at 532 nm, r²SCAN carried to HSE06's gap by Miller's rule run on PN₂H (space group R3), wavelength: 532 finished: maximum phase-matched d_eff at 532 nm = 0.00 pm/V, phase-matched figure of merit d_eff²/n³ at 532 nm = 0.00 pm²/V², powder SHG coefficient at 532 nm = 3.83 pm/V, maximum SHG coefficient d for all-parallel polarizations at 532 nm = 5.20 pm/V